Relaxed structures from a DFT study of these cases:
- dicobalt hexacarbonyl tert-butylacetylene adsorbed on a full inhibitor layer of aniline (bound by aniline → C6H6N* + ½ H2; 5.4 per nm²) on bare Cu(111)
- the reaction CCTBA → Co2(CO)5(C6H10)* + CO* (CCTBA = dicobalt hexacarbonyl tert-butylacetylene) at a full inhibitor layer of aniline (bound by aniline → C6H6N* + ½ H2; 5.4 per nm²) on bare Cu(111)
- dicobalt hexacarbonyl tert-butylacetylene adsorbed on a full inhibitor layer of aniline (bound by aniline → C6H6N* + ½ H2; 5.4 per nm²), less one molecule per cell, on bare Cu(111)
- the reaction CCTBA → Co2(CO)5(C6H10)* + CO* (CCTBA = dicobalt hexacarbonyl tert-butylacetylene) at a full inhibitor layer of aniline (bound by aniline → C6H6N* + ½ H2; 5.4 per nm²), less one molecule per cell, on bare Cu(111)

They can include metastable forms and reference structures, such as a clean host or a free molecule. Learned potentials proposed many of the starting structures, and made any amorphous part.

A slab (C54Co2Cu108H52N7O6), relaxed in r2SCAN+rVV10 with the first 54 atoms held:
229
Lattice="13.0813 0 0 -6.5407 11.3288 0 0 0 32.5" pbc="T T F"
Cu 2.907 0 6
Cu 7.267 0 6
Cu 11.628 0 6
Cu 0.727 1.259 6
Cu 5.087 1.259 6
Cu 9.448 1.259 6
Cu -1.454 2.518 6
Cu 2.907 2.518 6
Cu 7.267 2.518 6
Cu 0.727 3.776 6
Cu 5.087 3.776 6
Cu 9.448 3.776 6
Cu -1.454 5.035 6
Cu 2.907 5.035 6
Cu 7.267 5.035 6
Cu -3.634 6.294 6
Cu 0.727 6.294 6
Cu 5.087 6.294 6
Cu -1.454 7.553 6
Cu 2.907 7.553 6
Cu 7.267 7.553 6
Cu -3.634 8.811 6
Cu 0.727 8.811 6
Cu 5.087 8.811 6
Cu -5.814 10.07 6
Cu -1.453 10.07 6
Cu 2.907 10.07 6
Cu 1.454 0 8.056
Cu 5.814 0 8.056
Cu 10.174 0 8.056
Cu -0.727 1.259 8.056
Cu 3.634 1.259 8.056
Cu 7.994 1.259 8.056
Cu 1.454 2.518 8.056
Cu 5.814 2.518 8.056
Cu 10.174 2.518 8.056
Cu -0.727 3.776 8.056
Cu 3.634 3.776 8.056
Cu 7.994 3.776 8.056
Cu -2.907 5.035 8.056
Cu 1.454 5.035 8.056
Cu 5.814 5.035 8.056
Cu -0.727 6.294 8.056
Cu 3.634 6.294 8.056
Cu 7.994 6.294 8.056
Cu -2.907 7.553 8.056
Cu 1.454 7.553 8.056
Cu 5.814 7.553 8.056
Cu -5.087 8.811 8.056
Cu -0.727 8.811 8.056
Cu 3.634 8.811 8.056
Cu -2.907 10.07 8.056
Cu 1.454 10.07 8.056
Cu 5.814 10.07 8.056
Cu 0.018 0 10.098
Cu 6.54 1.216 10.106
Cu 10.891 1.228 10.063
Cu 2.18 1.275 10.121
Cu 0 2.484 10.1
Cu 4.367 2.502 10.086
Cu 8.707 2.512 10.063
Cu 2.181 3.77 10.104
Cu 10.899 3.758 10.068
Cu 4.318 4.999 10.135
Cu 8.708 5.025 10.114
Cu 0.013 5.051 10.085
Cu -2.211 6.275 10.112
Cu 2.187 6.309 10.133
Cu 6.546 6.257 10.069
Cu -4.33 7.543 10.122
Cu 4.358 7.538 10.092
Cu -2.182 8.793 10.085
Cu 2.168 8.789 10.11
Cu 6.504 8.797 10.09
Cu -4.356 10.049 10.118
Cu 4.369 10.035 10.088
Cu -2.221 11.304 10.126
Cu 2.142 11.318 10.071
Cu 6.515 3.791 10.172
Cu 0.027 7.551 10.163
Cu -0.031 10.048 10.154
Cu 5.122 6.231 12.037
Cu 7.243 7.553 12.002
Cu 2.931 10.125 12.012
Cu 5.105 1.2 12.073
Cu 9.45 1.251 12.072
Cu 7.294 2.475 12.083
Cu 11.609 2.47 12.094
Cu 2.964 2.564 12.148
Cu 0.688 3.721 12.056
Cu 9.481 3.695 12.089
Cu -1.459 4.979 12.068
Cu -1.441 7.483 12.08
Cu 7.214 10.011 12.078
Cu 5.08 11.317 12.088
Cu 2.803 0.059 12.163
Cu 0.678 1.252 12.25
Cu 2.808 5.087 12.182
Cu 0.699 6.304 12.248
Cu 2.987 7.594 12.176
Cu -3.64 8.741 12.219
Cu -1.532 10.021 12.159
Cu 5.125 3.734 12.255
Cu 7.305 4.987 12.27
Cu 9.484 6.216 12.253
Cu 0.776 8.817 12.252
Cu 5.107 8.78 12.292
Cu 0.719 11.319 12.256
N 1.825 0.695 13.839
N 3.98 3.241 13.814
N 8.258 5.872 13.819
N -2.648 9.557 13.779
H -0.408 4.031 13.939
N 1.69 5.753 13.878
N 3.983 8.168 13.868
N 0.732 10.128 13.855
H 5.319 5.775 13.995
H 7.877 6.792 14.044
H -3.098 10.441 14.022
H 9.567 0.224 14.094
H 3.377 4.008 14.114
H -5.311 9.394 14.085
H 2.236 1.555 14.195
H 6.27 1.848 14.24
H 2.297 6.495 14.219
H -1.651 7.066 14.2
H 3.525 9.01 14.215
H -0.199 9.872 14.179
H 8.617 3.249 14.335
C 1.198 0.055 14.921
C 0.029 4.262 14.917
C -5.639 10.017 14.922
C 4.392 2.59 14.995
C 1.104 5.156 15.004
C 5.055 6.226 14.957
C 4.374 7.445 15.008
C -2.292 8.971 15
C 1.506 10.319 15.008
C 2.669 11.101 15.022
C 5.604 1.901 15.101
C 8.565 5.279 15.058
C -1.763 7.682 15.098
C 8.723 3.898 15.205
H -1.407 3.05 15.929
C -0.554 3.709 16.047
H 5.965 4.611 16.03
H 6.643 8.348 15.998
C 6.843 9.412 16.017
C 0.871 0.789 16.069
H 1.08 1.848 16.09
C 3.603 2.704 16.149
H 2.681 3.268 16.096
C 5.429 5.549 16.111
H 8.574 7.159 16.106
H -2.865 10.715 16.133
C 9.886 0.04 16.205
H 10.792 0.636 16.169
C 8.66 6.082 16.204
H 0.206 9.137 16.246
C -2.472 9.704 16.187
C 1.078 9.777 16.233
C 6.019 1.38 16.319
C 1.578 5.463 16.291
C -1.427 7.141 16.327
C 4.074 7.953 16.28
H 6.984 0.901 16.387
H -1.057 6.129 16.377
H 2.41 6.149 16.396
H 3.56 8.897 16.354
C 8.937 3.342 16.458
H 9.021 2.268 16.55
C 6.51 10.156 17.142
C 0.262 0.187 17.157
C -0.067 4.016 17.313
C 4.011 2.168 17.36
C 1.007 4.896 17.421
C 5.126 6.072 17.365
C 4.444 7.282 17.435
C -2.123 9.16 17.413
C 1.724 10.088 17.418
C 2.86 10.897 17.42
C 5.229 1.504 17.457
C 8.878 5.521 17.451
C -1.594 7.877 17.495
C 9.013 4.144 17.591
H 0.006 0.798 18.017
H 6.019 9.682 17.982
H 3.376 2.295 18.231
H -0.53 3.595 18.198
H 5.419 5.538 18.261
H 8.948 6.17 18.316
H 1.34 9.682 18.347
H -2.248 9.761 18.305
H 3.375 11.129 18.344
H 5.572 1.101 18.403
H 1.406 5.152 18.396
H -1.308 7.448 18.448
H 4.189 7.715 18.397
H 9.167 3.699 18.567
H -4.115 11.008 18.808
H 7.749 8.243 19.089
H -2.945 7.94 19.945
C -4.155 10.908 19.883
C 7.393 8.092 20.11
H 6.444 8.619 20.224
H 7.203 7.026 20.256
O 5.107 11.001 20.311
O 1.261 3.18 20.355
O -0.534 9.92 20.44
C 1.246 2.093 20.707
C 6.165 11.268 20.66
C -1.49 10.446 20.784
O 4.509 2.701 20.854
C -3.357 7.776 20.941
C -4.364 10.028 20.87
C 4.161 1.631 21.049
H -3.57 6.71 21.052
C -4.653 8.578 21.135
Co 1.216 0.383 21.219
Co -2.92 11.284 21.343
H -2.608 8.054 21.684
C 7.902 8.362 22.552
H 7.755 7.296 22.737
H 6.945 8.867 22.694
C 0.91 0.369 22.974
C -2.749 10.993 23.094
H -4.478 8.742 23.297
O 0.712 0.356 24.099
O -2.625 10.784 24.21

A slab (C42Cu108H42N7), relaxed in r2SCAN+rVV10 with the first 54 atoms held:
199
Lattice="13.0813 0 0 -6.5407 11.3288 0 0 0 27.5" pbc="T T F"
Cu 2.907 0 6
Cu 7.267 0 6
Cu 11.628 0 6
Cu 0.727 1.259 6
Cu 5.087 1.259 6
Cu 9.448 1.259 6
Cu -1.454 2.518 6
Cu 2.907 2.518 6
Cu 7.267 2.518 6
Cu 0.727 3.776 6
Cu 5.087 3.776 6
Cu 9.448 3.776 6
Cu -1.454 5.035 6
Cu 2.907 5.035 6
Cu 7.267 5.035 6
Cu -3.634 6.294 6
Cu 0.727 6.294 6
Cu 5.087 6.294 6
Cu -1.454 7.553 6
Cu 2.907 7.553 6
Cu 7.267 7.553 6
Cu -3.634 8.811 6
Cu 0.727 8.811 6
Cu 5.087 8.811 6
Cu -5.814 10.07 6
Cu -1.453 10.07 6
Cu 2.907 10.07 6
Cu 1.454 0 8.055
Cu 5.814 0 8.055
Cu 10.174 0 8.055
Cu -0.727 1.259 8.055
Cu 3.634 1.259 8.055
Cu 7.994 1.259 8.055
Cu 1.454 2.518 8.055
Cu 5.814 2.518 8.055
Cu 10.174 2.518 8.055
Cu -0.727 3.776 8.055
Cu 3.634 3.776 8.055
Cu 7.994 3.776 8.055
Cu -2.907 5.035 8.055
Cu 1.454 5.035 8.055
Cu 5.814 5.035 8.055
Cu -0.727 6.294 8.055
Cu 3.634 6.294 8.055
Cu 7.994 6.294 8.055
Cu -2.907 7.553 8.055
Cu 1.454 7.553 8.055
Cu 5.814 7.553 8.055
Cu -5.087 8.811 8.055
Cu -0.727 8.811 8.055
Cu 3.634 8.811 8.055
Cu -2.907 10.07 8.055
Cu 1.454 10.07 8.055
Cu 5.814 10.07 8.055
Cu 0.016 -0.001 10.097
Cu 6.538 1.214 10.106
Cu 10.89 1.228 10.063
Cu 2.179 1.273 10.126
Cu 0 2.481 10.1
Cu 4.367 2.5 10.086
Cu 8.706 2.512 10.062
Cu 2.18 3.768 10.104
Cu 10.899 3.759 10.068
Cu 0.013 5.05 10.086
Cu 4.317 4.999 10.131
Cu 8.709 5.026 10.113
Cu -2.209 6.275 10.111
Cu 2.185 6.307 10.133
Cu 6.548 6.257 10.068
Cu -4.327 7.545 10.125
Cu 4.356 7.538 10.089
Cu -2.182 8.794 10.088
Cu 2.165 8.789 10.11
Cu 6.504 8.796 10.087
Cu -4.354 10.05 10.123
Cu 4.367 10.034 10.088
Cu -2.223 11.303 10.131
Cu 2.141 11.317 10.071
Cu 6.514 3.791 10.169
Cu 0.027 7.551 10.164
Cu -0.032 10.048 10.159
Cu 5.122 6.232 12.032
Cu 7.246 7.552 12.001
Cu 2.929 10.123 12.012
Cu 5.104 1.197 12.073
Cu 9.447 1.25 12.071
Cu 7.291 2.475 12.079
Cu 11.605 2.47 12.092
Cu 0.686 3.719 12.055
Cu 9.479 3.695 12.086
Cu -1.459 4.979 12.07
Cu -1.443 7.484 12.082
Cu 7.213 10.009 12.071
Cu 5.075 11.315 12.086
Cu 2.792 0.063 12.179
Cu 2.962 2.559 12.15
Cu 5.118 3.739 12.246
Cu 2.807 5.086 12.179
Cu 9.487 6.219 12.25
Cu 2.984 7.592 12.171
Cu -3.637 8.744 12.232
Cu -1.531 10.02 12.167
Cu 0.667 1.248 12.255
Cu 7.307 4.988 12.267
Cu 0.696 6.301 12.25
Cu 0.774 8.818 12.261
Cu 5.105 8.777 12.283
Cu 0.723 11.318 12.263
N 3.971 3.249 13.805
N 8.276 5.863 13.817
N -2.636 9.569 13.794
N 1.782 0.71 13.857
N 1.689 5.754 13.879
N 3.989 8.154 13.861
N 0.744 10.134 13.873
H -0.375 3.993 13.958
H 5.346 5.77 13.978
H -5.424 9.423 14.012
H -3.097 10.448 14.031
H 9.626 0.152 14.094
H 3.363 4.008 14.116
H 7.894 6.779 14.054
H 2.199 1.566 14.216
H 6.292 1.901 14.175
H 2.294 6.5 14.213
H -1.555 7.113 14.243
H 3.531 8.994 14.213
H -0.191 9.89 14.196
H 8.707 3.24 14.292
C 1.203 0.039 14.948
C 0.064 4.235 14.931
C 5.078 6.216 14.941
C -5.67 10.01 14.903
C 4.42 2.609 14.978
C 1.119 5.152 15.009
C 8.596 5.258 15.047
C 4.386 7.429 14.997
C -2.298 8.989 15.027
C 1.521 10.316 15.024
C 2.713 11.054 15.028
C 5.646 1.941 15.054
C -1.734 7.715 15.139
C 8.791 3.88 15.172
H 6.667 8.297 15.947
H -1.334 2.989 15.955
H 6.007 4.608 16.006
C 6.895 9.353 16.01
H 2.732 3.27 16.124
C -0.498 3.67 16.066
C 5.462 5.54 16.091
H 8.559 7.12 16.123
H -2.959 10.712 16.144
H 10.881 0.533 16.159
C 0.98 0.715 16.157
H 1.213 1.767 16.219
C 3.663 2.717 16.152
C 8.665 6.044 16.206
C -2.541 9.712 16.208
C 3.408 11.307 16.204
H 7.08 0.972 16.301
C 6.104 1.431 16.259
C 1.592 5.475 16.292
C 4.081 7.927 16.271
H 0.171 9.212 16.286
C 1.072 9.81 16.259
C 9.013 3.31 16.417
H -1.047 6.172 16.441
H 2.406 6.182 16.392
C -1.444 7.174 16.381
H 3.552 8.862 16.35
H 9.13 2.238 16.491
C 6.693 10.033 17.203
C 0.472 0.057 17.265
C -0.013 3.993 17.329
C 5.158 6.057 17.347
C 5.344 1.547 17.418
C 4.115 2.191 17.353
C 1.039 4.901 17.427
C 8.881 5.469 17.446
C 4.462 7.257 17.423
C -2.249 9.166 17.448
C 1.74 10.106 17.436
C 2.91 10.865 17.426
C -1.696 7.894 17.545
C 9.049 4.094 17.564
H 6.291 9.512 18.064
H 0.318 0.615 18.183
H 3.503 2.305 18.241
H -0.461 3.562 18.216
H 5.465 5.525 18.239
H 8.92 6.106 18.322
H -2.455 9.749 18.34
H 3.44 11.083 18.345
H 5.72 1.154 18.354
H 1.434 5.177 18.398
H 4.205 7.684 18.387
H 1.344 9.724 18.371
H 9.201 3.635 18.534
H -1.474 7.456 18.511

A slab (C54Co2Cu108H52N7O6), relaxed in r2SCAN+rVV10 with the first 54 atoms held:
229
Lattice="13.0813 0 0 -6.5407 11.3288 0 0 0 32.5" pbc="T T F"
Cu 2.907 0 6
Cu 7.267 0 6
Cu 11.628 0 6
Cu 0.727 1.259 6
Cu 5.087 1.259 6
Cu 9.448 1.259 6
Cu -1.454 2.518 6
Cu 2.907 2.518 6
Cu 7.267 2.518 6
Cu 0.727 3.776 6
Cu 5.087 3.776 6
Cu 9.448 3.776 6
Cu -1.454 5.035 6
Cu 2.907 5.035 6
Cu 7.267 5.035 6
Cu -3.634 6.294 6
Cu 0.727 6.294 6
Cu 5.087 6.294 6
Cu -1.454 7.553 6
Cu 2.907 7.553 6
Cu 7.267 7.553 6
Cu -3.634 8.811 6
Cu 0.727 8.811 6
Cu 5.087 8.811 6
Cu -5.814 10.07 6
Cu -1.453 10.07 6
Cu 2.907 10.07 6
Cu 1.454 0 8.056
Cu 5.814 0 8.056
Cu 10.174 0 8.056
Cu -0.727 1.259 8.056
Cu 3.634 1.259 8.056
Cu 7.994 1.259 8.056
Cu 1.454 2.518 8.056
Cu 5.814 2.518 8.056
Cu 10.174 2.518 8.056
Cu -0.727 3.776 8.056
Cu 3.634 3.776 8.056
Cu 7.994 3.776 8.056
Cu -2.907 5.035 8.056
Cu 1.454 5.035 8.056
Cu 5.814 5.035 8.056
Cu -0.727 6.294 8.056
Cu 3.634 6.294 8.056
Cu 7.994 6.294 8.056
Cu -2.907 7.553 8.056
Cu 1.454 7.553 8.056
Cu 5.814 7.553 8.056
Cu -5.087 8.811 8.056
Cu -0.727 8.811 8.056
Cu 3.634 8.811 8.056
Cu -2.907 10.07 8.056
Cu 1.454 10.07 8.056
Cu 5.814 10.07 8.056
Cu 6.539 1.22 10.11
Cu 10.892 1.234 10.059
Cu 2.172 1.272 10.124
Cu -0.002 2.49 10.113
Cu 4.343 2.501 10.089
Cu 8.714 2.517 10.056
Cu -2.154 3.784 10.11
Cu 2.145 3.774 10.132
Cu 6.493 3.757 10.107
Cu 4.309 4.995 10.131
Cu 8.744 5.039 10.098
Cu -0.011 5.052 10.127
Cu 2.186 6.31 10.1
Cu 6.544 6.263 10.058
Cu -4.319 7.536 10.137
Cu 4.356 7.531 10.088
Cu 0.01 7.563 10.133
Cu -2.182 8.794 10.078
Cu 2.161 8.793 10.108
Cu 6.518 8.767 10.109
Cu -4.354 10.046 10.11
Cu 4.378 10.027 10.082
Cu -6.522 11.321 10.093
Cu -2.225 11.306 10.127
Cu 2.145 11.322 10.069
Cu -2.188 6.252 10.164
Cu -0.029 10.06 10.152
Cu 5.127 6.22 12.041
Cu 2.936 10.134 12.003
Cu 5.094 1.213 12.073
Cu 9.442 1.266 12.073
Cu 11.585 2.427 12.072
Cu 7.281 2.493 12.083
Cu 0.64 3.703 12.118
Cu 9.446 3.712 12.059
Cu 7.282 4.969 12.078
Cu 0.754 6.429 12.137
Cu -1.435 7.529 12.066
Cu 7.291 7.474 12.074
Cu 7.229 9.984 12.061
Cu 5.083 11.294 12.074
Cu 2.795 0.067 12.171
Cu 2.946 2.567 12.16
Cu 5.117 3.742 12.241
Cu 2.799 5.111 12.16
Cu 2.997 7.619 12.161
Cu -3.607 8.769 12.187
Cu -1.514 10.054 12.163
Cu 7.268 0.022 12.264
Cu 0.666 1.23 12.257
Cu 9.451 6.196 12.27
Cu 5.136 8.759 12.272
Cu 0.779 8.879 12.273
H -0.791 4.707 13.277
N 3.988 3.226 13.798
N 1.597 5.798 13.794
N 4.013 8.181 13.834
N -2.585 9.572 13.789
N 1.753 0.634 13.865
H 5.728 6.059 13.937
H 7.647 9.331 13.896
N 0.762 10.194 13.893
H 9.719 0.077 14.004
H -3.101 10.426 14.005
H 3.403 3.997 14.121
N 9.139 6.424 14.144
H 6.36 1.96 14.236
H 9.148 3.763 14.249
C -0.313 4.356 14.201
H 3.556 9.01 14.21
H -0.173 9.983 14.236
H 2.162 1.478 14.259
H 2.195 6.424 14.329
H -1.216 7.277 14.317
H -3.936 7.405 14.407
H 11.162 3.007 14.658
C 0.85 5.011 14.659
C -5.7 9.884 14.806
C 5.154 6.252 14.853
C 4.296 7.354 14.929
C -5.364 11.236 14.922
C 4.417 2.55 14.962
C -1.032 3.5 15.04
C -2.217 9.054 15.04
C 1.57 10.385 15.022
C 2.808 11.038 14.966
C 5.664 1.932 15.074
C 8.902 4.251 15.194
C 8.903 5.669 15.242
C -1.527 7.845 15.196
H 6.615 8.117 15.734
H 6.085 4.608 15.85
C 6.848 9.166 15.867
H 11.07 0.436 16.01
H 2.644 3.066 16.026
C 1.214 4.834 16.004
C 5.412 5.45 15.955
C 3.599 2.568 16.097
H -3.072 10.728 16.091
C 3.565 11.277 16.107
C 0.961 0.505 16.172
H 8.604 2.406 16.201
C 3.725 7.635 16.179
C -2.574 9.771 16.195
C 6.069 1.386 16.284
H 1.206 1.549 16.298
C 8.59 3.486 16.286
H 3.064 8.485 16.275
C 1.123 9.972 16.292
H 7.053 0.952 16.362
C -0.642 3.311 16.354
H 2.091 5.348 16.386
H 0.168 9.471 16.378
C 8.643 6.265 16.5
C -1.269 7.343 16.463
H -0.759 6.393 16.561
H 8.689 7.345 16.589
C 0.478 3.998 16.829
H -1.194 2.642 17.003
C 6.654 9.773 17.1
C 4.842 5.746 17.189
C -6.088 11.115 17.243
C 4.002 2.014 17.301
C 4.01 6.856 17.291
C 5.251 1.418 17.407
C 1.859 10.245 17.435
C 3.088 10.899 17.358
C 8.202 4.083 17.513
C -2.301 9.272 17.457
C 8.241 5.503 17.588
C -1.659 8.048 17.599
H 0.796 3.855 17.857
H 6.251 9.207 17.931
H 5.058 5.128 18.053
H 0.312 0.286 18.194
H 3.336 2.057 18.157
H 7.621 3.506 18.224
H 3.567 7.122 18.243
H 5.593 0.992 18.341
H -2.601 9.841 18.33
H 3.668 11.102 18.251
H -1.143 4.837 18.361
H 1.463 9.943 18.398
H 7.842 6.011 18.462
H -1.471 7.635 18.58
Cu 9.794 4.452 18.774
H 0.855 7.169 18.878
C -1.51 5.203 19.323
H 1.58 5.635 19.387
O -0.906 2.058 19.509
C 1.256 6.619 19.732
O 7.641 1.03 19.865
C 11.182 2.405 19.979
H 2.133 7.153 20.108
C 8.438 1.794 20.182
C -0.982 5.792 20.332
O -4.044 7.951 20.598
H -0.592 8.497 20.56
C -3.552 6.924 20.72
Co 9.665 2.905 20.751
C 0.218 6.49 20.859
C 8.561 4.398 20.985
Co -2.789 5.358 20.959
O 7.435 4.709 21.092
C -0.172 7.887 21.362
H 1.08 4.669 21.685
H 0.714 8.397 21.748
C 0.82 5.677 22.013
H -0.906 7.821 22.166
C 9.852 2.453 22.444
H 1.727 6.168 22.371
C -2.554 5.431 22.688
H 0.124 5.598 22.848
O 9.964 2.108 23.53
O -2.442 5.517 23.825

A slab (C54Co2Cu108H52N7O6), relaxed in r2SCAN+rVV10 with the first 54 atoms held:
229
Lattice="13.0813 0 0 -6.5407 11.3288 0 0 0 32.5" pbc="T T F"
Cu 2.907 0 6
Cu 7.267 0 6
Cu 11.628 0 6
Cu 0.727 1.259 6
Cu 5.087 1.259 6
Cu 9.448 1.259 6
Cu -1.454 2.518 6
Cu 2.907 2.518 6
Cu 7.267 2.518 6
Cu 0.727 3.776 6
Cu 5.087 3.776 6
Cu 9.448 3.776 6
Cu -1.454 5.035 6
Cu 2.907 5.035 6
Cu 7.267 5.035 6
Cu -3.634 6.294 6
Cu 0.727 6.294 6
Cu 5.087 6.294 6
Cu -1.454 7.553 6
Cu 2.907 7.553 6
Cu 7.267 7.553 6
Cu -3.634 8.811 6
Cu 0.727 8.811 6
Cu 5.087 8.811 6
Cu -5.814 10.07 6
Cu -1.453 10.07 6
Cu 2.907 10.07 6
Cu 1.454 0 8.056
Cu 5.814 0 8.056
Cu 10.174 0 8.056
Cu -0.727 1.259 8.056
Cu 3.634 1.259 8.056
Cu 7.994 1.259 8.056
Cu 1.454 2.518 8.056
Cu 5.814 2.518 8.056
Cu 10.174 2.518 8.056
Cu -0.727 3.776 8.056
Cu 3.634 3.776 8.056
Cu 7.994 3.776 8.056
Cu -2.907 5.035 8.056
Cu 1.454 5.035 8.056
Cu 5.814 5.035 8.056
Cu -0.727 6.294 8.056
Cu 3.634 6.294 8.056
Cu 7.994 6.294 8.056
Cu -2.907 7.553 8.056
Cu 1.454 7.553 8.056
Cu 5.814 7.553 8.056
Cu -5.087 8.811 8.056
Cu -0.727 8.811 8.056
Cu 3.634 8.811 8.056
Cu -2.907 10.07 8.056
Cu 1.454 10.07 8.056
Cu 5.814 10.07 8.056
Cu 2.17 11.315 10.046
Cu 6.518 1.237 10.055
Cu 10.903 1.235 10.073
Cu 2.177 1.269 10.12
Cu 0 2.491 10.115
Cu 4.334 2.497 10.091
Cu 8.717 2.512 10.051
Cu -2.149 3.781 10.108
Cu 2.141 3.775 10.13
Cu 6.485 3.758 10.097
Cu -0.007 5.049 10.119
Cu 4.309 4.999 10.129
Cu 8.744 5.035 10.08
Cu -2.187 6.255 10.147
Cu 2.192 6.315 10.102
Cu 6.551 6.28 10.082
Cu 4.353 7.537 10.095
Cu 0.01 7.556 10.114
Cu -2.184 8.797 10.089
Cu 2.162 8.794 10.122
Cu 4.393 10.021 10.089
Cu -4.358 10.053 10.109
Cu -6.521 11.314 10.098
Cu -4.344 7.555 10.154
Cu 6.537 8.738 10.164
Cu -0.033 10.038 10.154
Cu -2.218 11.287 10.153
Cu 9.457 3.723 12.037
Cu 7.259 4.945 12.043
Cu 5.105 6.225 12.045
Cu -1.429 7.532 12.046
Cu 2.934 10.153 12.013
Cu 7.285 0.035 12.074
Cu 5.113 1.208 12.07
Cu 9.447 1.268 12.084
Cu 11.591 2.426 12.098
Cu 7.275 2.479 12.052
Cu 0.63 3.708 12.129
Cu 0.756 6.429 12.113
Cu 7.249 9.99 12.08
Cu 5.091 11.294 12.093
Cu 2.822 0.077 12.174
Cu 0.681 1.238 12.238
Cu 2.942 2.586 12.156
Cu 5.095 3.742 12.241
Cu 2.787 5.115 12.165
Cu -3.599 6.242 12.184
Cu 3.009 7.627 12.204
Cu -3.565 8.834 12.173
Cu 7.31 7.417 12.273
Cu 5.159 8.759 12.272
Cu 0.797 8.917 12.275
Cu -1.416 10.057 12.307
H -0.888 4.825 13.154
N 1.804 0.735 13.83
N 3.936 3.266 13.813
H 8.2 3.992 13.781
N 1.539 5.741 13.782
N 4.071 8.23 13.844
N -2.657 9.568 13.824
N 8.495 6.688 13.856
H 2.598 11.028 13.942
H 5.934 1.437 13.961
H 5.485 5.9 13.989
H 7.564 9.473 13.977
C -0.469 4.404 14.076
H -3.098 10.452 14.078
H 2.235 1.584 14.189
H 3.415 4.074 14.154
H -1.667 7.072 14.181
H -4.29 7.583 14.24
N 0.844 8.991 14.166
H 3.614 9.075 14.185
H 2.121 6.356 14.35
H 10.832 3.26 14.474
C 0.718 4.971 14.598
H 0.201 8.307 14.555
C 8.266 4.422 14.791
C 1.216 0.078 14.926
C 5.388 1.607 14.899
C 4.366 2.556 14.949
C -1.307 3.62 14.882
C 8.398 5.805 14.946
C 5.05 6.252 14.932
C -5.732 10.072 14.869
C 4.34 7.453 14.981
C -2.369 8.93 15.037
C 2.324 10.755 14.968
C -1.848 7.633 15.106
C 1.382 9.726 15.18
H 8.125 2.489 15.697
H 10.203 0.87 15.799
C 8.23 3.553 15.872
H 6.509 8.392 15.89
C 9.457 0.113 16.019
H 6.632 0.245 15.961
C 5.828 0.958 16.039
H 5.891 4.609 16.006
C 0.992 4.769 15.961
C 6.79 9.434 15.967
C 1.058 0.75 16.144
C 5.315 5.521 16.078
H 1.38 1.78 16.217
C 3.801 2.822 16.204
C -0.99 3.387 16.208
C 3.921 7.9 16.245
C -2.648 9.589 16.247
H -3.059 10.592 16.222
H 3.023 3.568 16.285
H -1.269 5.998 16.35
C 8.474 6.289 16.261
C -1.627 7.015 16.327
H 3.435 8.858 16.33
H 1.848 5.264 16.412
H 8.579 7.356 16.427
C 1.045 9.452 16.53
C 0.151 3.99 16.741
H 0.323 8.671 16.737
H 11.435 2.798 16.836
C 0.507 0.113 17.244
C 8.322 4.05 17.167
C 6.63 10.117 17.166
C 5.266 1.241 17.278
C 4.248 2.181 17.349
C 8.442 5.426 17.346
C 4.872 5.964 17.319
C 2.57 11.153 17.334
C 4.174 7.163 17.391
C -1.898 7.683 17.518
C -2.411 8.974 17.467
C 1.621 10.154 17.571
H 0.387 3.866 17.791
H 8.289 3.379 18.016
H 6.2 9.616 18.025
H 9.573 0.356 18.155
H 0.416 0.657 18.177
H 5.625 0.737 18.167
H 5.08 5.381 18.207
H 3.797 2.438 18.3
H 8.515 5.839 18.346
H 3.83 7.542 18.347
H -2.642 9.513 18.379
H -1.731 7.189 18.467
H 1.338 9.908 18.589
O 2.474 4.562 18.707
O 11.324 1.889 19.626
C 2.338 4.332 19.848
O 2.498 0.448 20.069
C -0.847 2.271 20.196
O -1.168 5.764 20.431
C 2.564 1.523 20.488
O 5.785 3.266 20.742
C -0.12 5.432 20.785
C 4.653 3.22 20.939
Cu 0.55 2.971 21.035
Co 2.929 3.097 21.165
O 2.665 7.782 21.182
C 2.221 6.726 21.285
Co 1.507 5.139 21.368
C 1.613 3.543 22.721
C 2.704 4.329 22.666
H 0.078 1.191 22.881
H -1.117 3.384 23.261
H 3.415 4.744 23.362
H 1.691 0.926 23.546
C 0.73 1.408 23.732
C 0.904 2.917 23.93
C -0.466 3.577 24.117
H -0.364 4.659 24.22
H 0.281 0.962 24.623
H -0.951 3.185 25.013
H 2.751 2.72 25.061
C 1.759 3.16 25.178
H 1.875 4.228 25.37
H 1.283 2.706 26.05
